First-principles data

Formula & Symmetry & Case & Theory & Result \\
\hline
Ta4NbTe4 & I4/m & - & PBEsol & volume per atom 21.1 Å^3/atom \\
monoclinic InGa3As3P & Cm, #8 & - & GFN1-xTB (tight binding) & volume per atom 23.9 Å^3/atom \\
cubic Sr2ZrAlO6 & Fm-3m, #225 & - & r2SCAN+D3(BJ) & electronic DOS in a window of about ±0.4 eV centered on the Fermi energy 0.467 states/eV per atom \\
cubic HfMoFe4 & F-43m, #216 & substitutional Zr impurity at the Hf site (Zr_Hf), 1 in every 4 substituted & TM & electronic DOS in a window of about ±0.4 eV centered on the Fermi energy 1.228 states/eV per atom; spin polarisation near the Fermi level 15.02 %; total spin magnetic moment of the cell 30.5 Bohr magnetons; largest local spin magnetic moment μ_spin 1.978 Bohr magnetons \\